{"formula": "MnAuSe₄", "sg": "P2/m, monoclinic", "case": "Br-on-Se substitution (next to 2 Au and 1 Mn), 25% Br", "xc": "r2SCAN meta-GGA", "DOS within ~0.4 eV of E_F [states/eV per atom]": 0.426, "near-E_F spin polarization [%]": 23.55, "total spin moment per cell [μ_B]": 2.691, "maximum atom-resolved spin moment [μ_B]": 3.202}